DFT results

Q: What does r2SCAN + T-matrix and Boltzmann transport give for Cu replacing C (Cu_C) in 3C-silicon carbide [F-43m, No. 216] (charge state +3, off-site Cu (interstitial–vacancy-like), free-carrier scattering neglected, defect concentration 1×10²⁰ cm⁻³) (remark: this method missed its lab check on dopants that give free carriers; the defect's scattering is probably a little low)?
A: The average rate of phonon scattering by defects at 2 THz from bond-stiffness changes alone is 0.45 ns⁻¹, the average rate of phonon scattering by defects at 3 THz from bond-stiffness changes alone is 3.1 ns⁻¹, the average rate of phonon scattering by defects at 4 THz from bond-stiffness changes alone is 17 ns⁻¹, the average rate of phonon scattering by defects at 6 THz from bond-stiffness changes alone is 200 ns⁻¹, the average rate of phonon scattering by defects at 8 THz from bond-stiffness changes alone is 160 ns⁻¹ and the average rate of phonon scattering by defects at 12 THz from bond-stiffness changes alone is 130 ns⁻¹.